Calculated properties

Formula; Symmetry; Theory; Theoretical energy band gap [eV]
O8P2ScTl3; P-3m1; DFT (r2SCAN); 3.89